First-principles data

r2SCAN+SOC predicts that tetragonal Sc$_{2}$AsSb (P4/mmm) has a density of states within about 0.2 eV of the Fermi energy of 0.112 states/eV per atom.

LAK gives tetragonal MnNi$_{5}$Ga$_{4}$ (P4/mmm) (20 GPa) a density of states within about 0.2 eV of the Fermi energy of 0.445 states/eV per atom, a spin polarization P close to the Fermi level of -19.04 % and a largest local magnetic moment (spin contribution) of 3.747 Bohr magnetons.

DFT-PBEsol gives MgTaPtAu (P4mm) a density of states within about 0.2 eV of the Fermi energy of 0.526 states/eV per atom and an average v$_{F}$ of 5.565 10⁵ m/s.

DFT (r2SCAN) gives Sc3RuIr2Ga3 (P-62m) (on the lattice of Sc3RuCo2Ga3) (remark: doubtful) a density of states within about 0.2 eV of the Fermi energy of 0.735 states/eV per atom.

HLE17 predicts that Cu2MoCl6 (R3) has a density of states within about 0.2 eV of the Fermi energy of 0.596 states/eV per atom, a spin polarization P close to the Fermi level of 99.95 % and a largest local magnetic moment (spin contribution) of 2.234 Bohr magnetons.

LAK predicts that orthorhombic Mn$_{5}$Ni (Amm2) (uniaxial strain ∥ [010]: +3%) has a density of states within about 0.2 eV of the Fermi energy of 1.234 states/eV per atom.

rVV10 gives Hf2VS2Se4 (P-3m1) (-0.8% uniaxial strain along [0001]) a density of states within about 0.2 eV of the Fermi energy of 0.267 states/eV per atom, a spin polarization P close to the Fermi level of 76.52 %, a largest local magnetic moment (spin contribution) of 1.269 Bohr magnetons, a total energy per atom referenced to zero strain of 0.205 meV/atom and a uniaxial tensile stress (negative in compression) of -0.325 GPa.

hybrid DFT (HSE06) gives orthorhombic Mg$_{2}$Ni$_{2}$Al (Immm) ([001], [100] shear strain component = +6.75%) a density of states within about 0.2 eV of the Fermi energy of 0.316 states/eV per atom.

BEEF-vdW predicts that FeTi2Si2 (P4/mbm) (+0.5% biaxial strain in the (100) plane) has a density of states within about 0.2 eV of the Fermi energy of 0.564 states/eV per atom, a spin polarization P close to the Fermi level of -4.24 % and a largest local magnetic moment (spin contribution) of 1.044 Bohr magnetons.

r2SCAN+rVV10 predicts that rammelsbergite (NiAs$_{2}$) (Pnnm) (+2.25% (001) biaxial strain, out-of-plane dimension fixed) has a density of states within about 0.2 eV of the Fermi energy of 0.394 states/eV per atom, a total energy per atom referenced to zero strain of 13.88 meV/atom and a ⟨σ$_{∥}$⟩ (tension positive) of 5.885 GPa.

DFT (r2SCAN) gives tetragonal Ta$_{5}$Mn$_{4}$Ir (P4/mmm) ([110] axis strained by +2.4%, remaining dimensions unchanged) (remark: doubtful: the average over energy may be far from the value at the Fermi level itself, and can even change the other way) a density of states within about 0.2 eV of the Fermi energy of 0.590 states/eV per atom.

rSCAN predicts that tetragonal V$_{5}$Mo$_{3}$ (P4/mmm) (uniaxial strain ∥ [001]: +2.4%) has a density of states within about 0.2 eV of the Fermi energy of 1.052 states/eV per atom.

DFT-PBEsol predicts that Ti6ZnSn (P4/mmm) (-1.5% biaxial strain in the (001) plane) (remark: doubtful: the average over energy may be far from the value at the Fermi level itself, and can even change the other way) has a density of states within about 0.2 eV of the Fermi energy of 1.002 states/eV per atom.

DFT-PBEsol gives tetragonal Sc$_{5}$GaTe$_{4}$ (I4/m) (1 GPa) a density of states within about 0.2 eV of the Fermi energy of 0.486 states/eV per atom.

DFT (r2SCAN) predicts that tetragonal TaTiNb$_{4}$Ge$_{4}$ (P4/m) has a density of states within about 0.2 eV of the Fermi energy of 0.505 states/eV per atom.

DFT (LDA) predicts that rhombohedral Cu$_{3}$Pd$_{3}$C$_{2}$ (R32) has a density of states within about 0.2 eV of the Fermi energy of 0.419 states/eV per atom.

TM predicts that trigonal Pt$_{2}$ZnGe$_{2}$ (P-3m1) (remark: doubtful: the cell isn't fully relaxed) has a density of states within about 0.2 eV of the Fermi energy of 0.411 states/eV per atom.

r2SCAN+D3(BJ) gives 1T''-VTe2 (C2/m) (+1.8% shear strain between [100] and [010]) a density of states within about 0.2 eV of the Fermi energy of 0.505 states/eV per atom, a total energy per atom referenced to zero strain of 0.801 meV/atom and a τ of 0.587 GPa.

DFT-PBEsol predicts that tetragonal Hf$_{5}$Te$_{4}$ (I4/m) has a density of states within about 0.2 eV of the Fermi energy of 0.529 states/eV per atom.

MS2 gives tetragonal Ru$_{2}$HfGe$_{2}$ (I4/mmm) a density of states within about 0.2 eV of the Fermi energy of 0.324 states/eV per atom.

DFT-PBEsol gives monoclinic Pt$_{2}$Cu$_{3}$Au$_{3}$ (P2/m) (ordering with P2/m symmetry, 53% of pairs unlike) a density of states within about 0.2 eV of the Fermi energy of 0.400 states/eV per atom and a relative energy vs. the P2/m ordering with 67% heteroatomic pairs of 46.30 meV/atom.

revTPSS predicts that Au4Ga3Sb3 (P3m1) has a density of states within about 0.2 eV of the Fermi energy of 0.381 states/eV per atom.

hybrid DFT (HSE06) predicts that ScPt5Sb (P4/mmm) (at 4.5 GPa) has a density of states within about 0.2 eV of the Fermi energy of 0.086 states/eV per atom.

optPBE-vdW gives GaWBa$_2$O$_6$ (Fm$\bar{3}$m, No. 225) a density of states within about 0.2 eV of the Fermi energy of 0.693 states/eV per atom, a modulus of rigidity (Hill average) of 79.65 GPa, a polycrystalline Young's modulus (Hill) of 204.1 GPa, a c$_{11}$ of 234.9 GPa, a c$_{12}$ of 116.0 GPa and a c$_{44}$ of 96.87 GPa.